Computed values

With r2SCAN on HSE06 geometries, we obtain for a substitutional S atom neighboring a native C interstitial in cubic C [Fd-3m, #227] (charge +1, spin 1/2, about C1 symmetry, nucleus: C with 3 C at 1.43 to 1.53 Å and 1 S at 1.65 Å, 2.19 Å from the atom with the most spin) (remark: in a test radical the isotropic part was over 25% off the all-electron value) a ¹³C Fermi contact term a of 60.3 MHz and a ¹³C anisotropic hyperfine parameter b (A∥ = a + 2b) of 5.01 MHz.
Calculations on Rh on Si's site in 3C-SiC [F-43m] (3C polytype, charge 0, spin 1/2, about C3v symmetry, nucleus: C with 3 Si at 1.87 to 1.89 Å and 1 Rh at 1.99 Å, 1.99 Å from the atom with the most spin, mean of 3 alike) with HSE yield a ¹³C Fermi contact term a of -2.47 MHz, a ¹³C anisotropic hyperfine parameter b (A∥ = a + 2b) of 3.79 MHz, a Voronoi spin population of the atom of 0.037 electrons and a net p-electron spin within the atom's projector augmented-wave sphere of 0.011 electrons.